DFT results

Q: What does DFT-r2SCAN give for Ca$_{3}$NbO$_{6}$ [R$\bar{3}$] (remark: the magnetic order is undecided)?
A: The largest atom-resolved magnetic moment is 0.18 μ_B, the saturation magnetic polarisation J$_{s}$ is 0.08 T, the magnitude of the spin polarization at the Fermi level is 100 % and the E(lowest non-FM order) − E(FM) is 3 meV per magnetic atom.

Task: estimate the DFT-r2SCAN result for the (100) face of MnCo$_{3}$NiAl$_{4}$ [Cmmm].
Answer: surface energy σ 2.04 J/m²

Task: estimate the r2SCAN+U result for CuMoO4 [C2/c].
Answer: ΔH$_{f}$ -1.54 eV per atom
As measured, CuMoO4 (P-1) has a formation enthalpy of -225 kcal/mol, or -1.63 eV/atom (298 K).

Q: What does DFT-r2SCAN give for ZnW$_{2}$O$_{5}$ [P2$_{1}$]?
A: The magnetic moment is 0.00 μB/atom.

Q: What does r2SCAN+rVV10 give for Sn$_{3}$MoO$_{6}$ [P$\bar{1}$]?
A: The magnetic moment is 0.00 μB/atom.

Task: estimate the DFT-HSE06 result for CsLiMnS$_{2}$ [I$\bar{4}$m2].
Answer: magnetic moment 0.00 μB/atom

Q: What does DFT-r2SCAN give for TiV$_{2}$Co$_{9}$ [P$\bar{3}$m1]?
A: The magnetic moment is 0.54 μB/atom.

Q: What does DFT-r2SCAN give for CaCO$_{3}$ [C2/c]?
A: The calculated density is 3.00 g/cm3, the E$_{compound}$ − E$_{competing}$ phases is 247 meV atom⁻¹ and the cohesive energy is 5.83 eV per atom.
As measured, CaCO3 (R-3c) has a cohesive energy of 5.916 eV per atom. As measured, CaCO3 (calcite, R-3c) has a density of 2.712 g/cm³ (298 K).